Calculated properties

- LiSrInAs2 (lithium strontium indium arsenide) (C2/m): r²SCAN+rVV10 shifted to the HSE06 gap computed onset–gap separation (E_onset − E_gap) 0.35 eV, direct absorption edge (α = 10 μm⁻¹) 2.18 eV, optical absorption coefficient for vertical transitions at a wavelength of 589 nm 9.5 per μm, ideal solar cell efficiency η (thickness L = 0.5 μm, direct absorption) 20.4 %
- CdBeSe2 (Pmn21): r²SCAN shifted to the HSE06 gap computed onset–gap separation (E_onset − E_gap) 0.27 eV, direct absorption edge (α = 10 μm⁻¹) 3.59 eV, optical absorption coefficient for vertical transitions at a wavelength of 589 nm 0.00 per μm, ideal solar cell efficiency η (thickness L = 0.5 μm, direct absorption) 10.3 %